Calculated properties

Formula  System  Method  Remark  Median energy of its other sites above the most stable [eV]
single Cl atom inserted into amorphous Ru₈₀P₂₀  average over structural realizations  r2SCAN on a learned potential's geometries  a learned potential made the glass; too high, as those sites weren't relaxed in DFT  2.53